First-principles data

Task: estimate the PBEsol on HSE06 bands + spin-orbit coupling result for wurtsalt ZnZrN2.
Answer: hole mobility μ_h at 300 K (averaged over directions) 109.8 cm2/V·s, basal-plane hole mobility at 300 K 137.7 cm2/V·s, c-axis μ_p at 300 K 54.11 cm2/V·s, mean μ_p within the strained plane at T = 300 K 137.7 cm2/V·s and μ_h (300 K, perpendicular to the strained plane) 54.11 cm2/V·s

Task: estimate the PBEsol on HSE06 bands + spin-orbit coupling result for NaScS2 [P-3m1].
Answer: hole mobility μ_h at 300 K (averaged over directions) 31.56 cm2/V·s, basal-plane hole mobility at 300 K 44.84 cm2/V·s and c-axis μ_p at 300 K 5.002 cm2/V·s

Q: What does PBEsol on HSE06 bands + spin-orbit coupling give for RbKMg2Sb2 [#99]?
A: The hole mobility μ_h at 300 K (averaged over directions) is 44.99 cm2/V·s, the basal-plane hole mobility at 300 K is 65.20 cm2/V·s and the c-axis μ_p at 300 K is 4.571 cm2/V·s.

Q: What does PBEsol on HSE06 bands + spin-orbit coupling give for Ge2Si [#156] ((0001) in-plane biaxial strain of -2.25%)?
A: The hole mobility μ_h at 300 K (averaged over directions) is 5512 cm2/V·s, the mean μ_p within the strained plane at T = 300 K is 7609 cm2/V·s and the μ_h (300 K, perpendicular to the strained plane) is 1319 cm2/V·s.

Task: estimate the PBEsol on HSE06 bands + spin-orbit coupling result for NbPtGa [F-43m] (-1% uniaxial strain along [001]).
Answer: hole mobility μ_h at 300 K (averaged over directions) 920.8 cm2/V·s, μ_p (∥ stress, 300 K) 851.1 cm2/V·s and mean transverse hole mobility μ_h (⊥ loading axis, T = 300 K) 955.5 cm2/V·s

Q: What does PBEsol on HSE06 bands + spin-orbit coupling give for Li2BeSi [#216] (remark: doubtful)?
A: The hole mobility μ_h at 300 K (averaged over directions) is 795.5 cm2/V·s.

Task: estimate the PBEsol on HSE06 bands + spin-orbit coupling result for SiSn [#44] (at 1 gigapascals).
Answer: hole mobility μ_h at 300 K (averaged over directions) 2981 cm2/V·s

Task: estimate the PBEsol on HSE06 bands + spin-orbit coupling result for ZrAuIn [#216] (remark: doubtful).
Answer: hole mobility μ_h at 300 K (averaged over directions) 68.94 cm2/V·s

Q: What does PBEsol on HSE06 bands + spin-orbit coupling give for AlSiP [#156] (-3% strain applied along the [0001] axis) (remark: doubtful)?
A: The hole mobility μ_h at 300 K (averaged over directions) is 463.8 cm2/V·s, the μ_p (∥ stress, 300 K) is 1041 cm2/V·s and the mean transverse hole mobility μ_h (⊥ loading axis, T = 300 K) is 175.3 cm2/V·s.

Q: What does PBEsol on HSE06 bands + spin-orbit coupling give for wurtzite beryllium sulphide [#186] ((11-20) in-plane biaxial strain of -1.5%)?
A: The hole mobility μ_h at 300 K (averaged over directions) is 242.6 cm2/V·s, the mean μ_p within the strained plane at T = 300 K is 287.0 cm2/V·s and the μ_h (300 K, perpendicular to the strained plane) is 153.7 cm2/V·s.

Task: estimate the PBEsol on HSE06 bands + spin-orbit coupling result for YSc2InN4 [#99] ((001) in-plane biaxial strain of +0.75%).
Answer: hole mobility μ_h at 300 K (averaged over directions) 117.4 cm2/V·s and mean μ_p within the strained plane at T = 300 K 166.9 cm2/V·s

Q: What does PBEsol on HSE06 bands + spin-orbit coupling give for 3R-molybdenum(IV) telluride [#160] (at 1.5 gigapascals)?
A: The hole mobility μ_h at 300 K (averaged over directions) is 58.73 cm2/V·s and the basal-plane hole mobility at 300 K is 73.78 cm2/V·s.

Q: What does PBEsol on HSE06 bands + spin-orbit coupling give for GaAl3N4 [#215] ((111) in-plane biaxial strain of -1.5%) (remark: doubtful)?
A: The hole mobility μ_h at 300 K (averaged over directions) is 38.70 cm2/V·s and the μ_h (300 K, perpendicular to the strained plane) is 12.22 cm2/V·s.

Task: estimate the PBEsol on HSE06 bands + spin-orbit coupling result for SnSi3 [R3m] (-1.6% biaxial strain in the (0001) plane) (remark: doubtful: the k-mesh, or the interpolation on it, may be too coarse).
Answer: hole mobility μ_h at 300 K (averaged over directions) 3115 cm2/V·s, mean μ_p within the strained plane at T = 300 K 4262 cm2/V·s and μ_h (300 K, perpendicular to the strained plane) 819.6 cm2/V·s

Task: estimate the PBEsol on HSE06 bands + spin-orbit coupling result for half-Heusler TiPtGe [F-43m].
Answer: hole mobility μ_h at 300 K (averaged over directions) 85.59 cm2/V·s, mean μ_p within the strained plane at T = 300 K 85.59 cm2/V·s and μ_h (300 K, perpendicular to the strained plane) 85.59 cm2/V·s

Q: What does PBEsol on HSE06 bands + spin-orbit coupling give for SiGe [#187] (at 6 gigapascals) (remark: doubtful)?
A: The hole mobility μ_h at 300 K (averaged over directions) is 6504 cm2/V·s and the basal-plane hole mobility at 300 K is 8349 cm2/V·s.

Task: estimate the PBEsol on HSE06 bands + spin-orbit coupling result for RbScSe2 [#164].
Answer: hole mobility μ_h at 300 K (averaged over directions) 38.81 cm2/V·s, basal-plane hole mobility at 300 K 54.19 cm2/V·s and c-axis μ_p at 300 K 8.047 cm2/V·s